First-principles data

Task: estimate the r²SCAN result for Zr$_2$Sb$_2$O$_7$ in Cc.
Answer: bulk modulus 71 GPa